Simulation summary

| crystal | case | functional | sum of Hirshfeld atomic charges Σq over the fragment from reactant 1 [e] |
|---|---|---|---|
| prereaction complex for gas-phase formation of Rh(C2H5)Cl3I from RhCl3 and CH3CH2I by oxidative addition (OA) | spin-zero state | ωB97X-D3(BJ) | -0.26 |